Q: What does r2SCAN give for Y2Al (space group I4/mmm, #139)?
A: The V/N is 27.1 Å^3/atom.

Q: What does r2SCAN+rVV10 shifted to the HSE06 gap give for LaY3Se6 (space group P21/m, #11)?
A: The refractive index for 589 nm light polarised at an angle of 25° to the a-axis is 2.93, the refractive index along the b axis at 589 nm is 2.95 and the 589 nm refractive index for polarization 44° off the c-axis is 2.98.

Q: What does r2SCAN give for Cr4Rh4Pt5 (space group I4/m)?
A: The V/N is 14.2 Å^3/atom.

Q: What does r2SCAN+rVV10 give for RbAgNbBr6 (space group P-31c)?
A: The V_zz at the Rb nucleus is 0.134 ×10²¹ V/m², the EFG asymmetry parameter η at the Rb site is 0.00, the Rb quadrupolar coupling constant C_Q (absolute value) is 0.432 MHz, the highest nuclear quadrupole resonance frequency of rubidium is 0.216 MHz, the V_zz at the Ag nucleus is 0.42 ×10²¹ V/m² and the EFG asymmetry parameter η at the Ag site is 0.00.